Calculated properties

Within PET-MAD-S 1.6 (machine-learned potential), Ta2Nb2AsP3 [No. 8] (-2.4% biaxial strain in the (010) plane) is found to have an atomic volume of 15.8 Å^3/atom.
Within GGA-PBEsol, the lithium yttrium tantalum oxide Li4YTaO6 [No. 5] (+1.6% uniaxial strain along [100]) is found to have an atomic volume of 10.2 Å^3/atom.
GST [No. 8] (+2% uniaxial strain along [001]) was studied in GGA-PBE, where its atomic volume equals 32.6 Å^3/atom.
Within CHGNet 0.3.0 (machine-learned potential), α-germanium nitride (-1.5% biaxial strain in the (11-20) plane) is found to have an atomic volume of 12.6 Å^3/atom.
Within GGA-PBE, luzonite-type In0.25Ga0.75N is found to have an atomic volume of 12.7 Å^3/atom.
BaReO3 [P63mc] was studied in PET-OMAD-S (machine-learned potential), where its atomic volume equals 15.1 Å^3/atom.
ordered InP0.25As0.75 [No. 160] was studied in GGA-PBEsol, where its atomic volume equals 27.5 Å^3/atom.
Within GGA-PBE, In3P2As [No. 8] (-2% biaxial strain in the (001) plane) is found to have an atomic volume of 27.1 Å^3/atom.